Nb4SiC2Sb (space group P-6m2) by DFT-PBEsol => volume 14.6 Å³/atom